DFT results

RbF·H2O in Pnma, No. 62 / r2SCAN / Vzz(F): -2.27 ×10²¹ V/m² / ηQ(F): 0.68